First-principles data

- intermetallic IrCu in No. 12: GGA-PBEsol minimum distance from Ir to any other atom 2.424 Å